Sn2AgSb3 [Cm, No. 8]; PBEsol; mean bond length between the Ag site and its 4 nearest neighbours 2.667 Å
MgAg2SiS2Se2 [C2]; PBEsol; mean bond length between the Ag site and its 4 nearest neighbours 2.547 Å
HgAg2SiSTe3 [Cm, No. 8]; PBEsol; mean bond length between the Ag site and its 4 nearest neighbours 2.688 Å
Ag4SnSiS6 [Cm]; r2SCAN; mean bond length between the Ag site and its 4 nearest neighbours 2.554 Å
HfAg2Ba2S5 [C2/m, No. 12]; r2SCAN; mean bond length between the Ag site and its 4 nearest neighbours 2.664 Å
LiAgPb2S3 [Cm]; PBEsol; mean bond length between the Ag site and its 4 nearest neighbours 2.540 Å
C4H12AgN2O6 [C2/c, No. 15]; rVV10; mean bond length between the Ag site and its 4 nearest neighbours 2.271 Å